## Pt1 S8 Sn3 in R-3m, ultrathin sheet, 1-layer slab
TM results
calculated band gap: 1.70 eV

## Te in Pm-3m, (110) surface, 11.1 Å film
MVS results
calculated band gap: 0.00 eV
observed: bulk Te (P3121): band gap = 0.34 eV (300 K)

## (11-20)-oriented Al1 C1 O1 Y1 surface in R-3m, 5.2-Å-thick slab
r²SCAN results
calculated band gap: 0.56 eV

## Ca3Ni4In4, (001) film, about 8 Å thick (on the ordered crystal's own axes)
HISS results
calculated band gap: 0.00 eV

## double perovskite Y2CoMnO6
r²SCAN results
remark: doubtful
calculated band gap: 1.10 eV

## (101)-oriented Al4 Hf1 Ti2 surface in I4/mmm, 4.1-Å-thick slab
r2SCAN+SOC results
calculated band gap: 0.00 eV

## Mo1 Re1 S8 V1 W1 in Cm
DSH results
calculated band gap: 1.04 eV

## Hf5TiN5 in C2/m, (100) surface, 9.4 Å film
optB88-vdW results
calculated band gap: 0.00 eV

## Co1 Ni1 Si4 in Pmmn
GGA-PBEsol results
calculated band gap: 0.00 eV

## Cd1 Co1 O1 S1 in P4/nmm
HSE06 results
calculated band gap: 0.00 eV

## Al3 Co1 Cu2 Li2 Zr1 in Amm2
r²SCAN results
calculated band gap: 0.00 eV

## Pb5S2SeTe2 in C2/m, (010) surface, 8.7 Å film
LDA results
calculated band gap: 1.05 eV

## (11-20)-oriented Mo2 N4 Nb1 Ti1 surface in P-6m2, 7.1-Å-thick slab
HSE06 results
calculated band gap: 0.00 eV

## Hf4Fe4Ir2Rh2AlIn3 in Fmm2
HSE12 results
remark: doubtful
calculated band gap: 1.00 eV

## (10-10)-oriented In1 La6 Sn2 surface in P-62m, 22.6-Å-thick slab
LDA results
calculated band gap: 0.00 eV

## Nb2 Ru1, (001) surface slab, around 10 Å in thickness
HISS results
calculated band gap: 0.00 eV

## Hf4 S1 Se9 Ti1 in Cm, ultrathin sheet, 2-layer
HSE06+D3 results
calculated band gap: 0.96 eV

## (100)-oriented Ag1 F1 Pb1 Se1 surface in P4/nmm, 12.3-Å-thick slab
HSE06 results
calculated band gap: 2.12 eV

## (001)-oriented Co3 Ni2 Pt4 surface in C2/m, 15.0-Å-thick slab
HSE06 results
calculated band gap: 0.00 eV

## SiGeS4 in I41/a
RS-DDH results
calculated band gap: 2.51 eV

## Si1 Zn2 in Fm-3m
HSE06 results
calculated band gap: 0.00 eV

## YIrSi3 in I4mm, (100) surface, 4.2 Å film
r2SCAN+SOC results
calculated band gap: 0.00 eV

## InGa3TeSe3 in Cm, sheet, 1 layer
r2SCAN+D3(BJ) results
calculated band gap: 1.51 eV

## Tl5F3Br2 in C2/m, (010) surface, 4.3 Å film
HSE03+SOC results
calculated band gap: 3.78 eV